compound & symmetry & system & method & result \\
\hline
Ir2CuZn & P4mm & -1.5% uniaxial strain along [100] & DFT-PBEsol & atomic volume 13.2 Å^3/atom \\
In$_2$Ga$_2$AsP$_3$ & R3m & at 2 gigapascals & DFT-r2SCAN & computed band gap 0.33 eV \\